Calculations on the (100) surface of Pd8SnAs2 [P-1, no. 2] (8.9 Å film) with r²SCAN yield a vacuum work function of 4.80 eV.
Calculations on 1T-NbS2 with LDA yield a DOS within ~0.4 eV of EF of 0.536 states/eV per atom.